Computed values

Q: What does DD-PBE0 on HSE06 geometries give for the V_O-Ca_Zr associate in monoclinic zirconium(IV) oxide [P2₁/c] (charge -1, spin 1/2, on the O site with 3 Zr at a mean 2.09 Å, about C1 symmetry, nucleus: Zr with 6 O at 2.05 to 2.27 Å, 3.48 Å from the atom with the most spin) (remark: not checked against measurements)?
A: The quadrupole coupling eQVzz/h of ⁹¹Zr is -45.7 MHz.

Q: What does HSE06 hybrid DFT give for the Si_Hf-Sc_Hf associate in ordered Hf₀.₅Zr₀.₅O₂ [Pc] (polar orthorhombic phase, Hf and Zr in alternate (001) planes, charge 0, spin 1/2, about C1 symmetry, nucleus: Zr with 7 O at 2.04 to 2.34 Å, 3.53 Å from the atom with the most spin) (remark: a lower, rearranged state exists)?
A: The quadrupole coupling eQVzz/h of ⁹¹Zr is -33.5 MHz, the field-gradient asymmetry η is 0.88, the net spin on the atom (in its Voronoi cell) is -0.002 electrons, the net s spin on the atom (in its PAW sphere) is -0.001 electrons and the net d spin on the atom (in its PAW sphere) is -0.001 electrons.

Q: What does HSE06 hybrid DFT give for the V_Zr-P_Si associate in zirconium(IV) silicate [I4₁/amd] (charge 0, spin 1/2, about C1 symmetry, nucleus: Zr with 8 O at 1.97 to 2.38 Å, 2.38 Å from the atom with the most spin) (remark: this charge is never the stable one)?
A: The quadrupole coupling eQVzz/h of ⁹¹Zr is -49.1 MHz, the field-gradient asymmetry η is 0.73, the net spin on the atom (in its Voronoi cell) is -0.009 electrons, the net s spin on the atom (in its PAW sphere) is -0.002 electrons, the net p spin on the atom (in its PAW sphere) is -0.001 electrons and the net d spin on the atom (in its PAW sphere) is -0.006 electrons.